At the RPBE on rescaled r²SCAN geometries level, an isolated [001] nanowire with a diameter of 0.41 nm, made of HfSi2 (hafnium silicide) (space group Cmcm, #63) (3 atoms per repeat, as HfSi2, in a competing spin state with moments of up to 0.72 μB that sum to 0.78 μB) (remark: functionals differ widely on its moments) shows an energy per 3-atom cell above the magnetic state with local moments of up to 0.25 μB totaling 0.27 μB of 0.002 eV.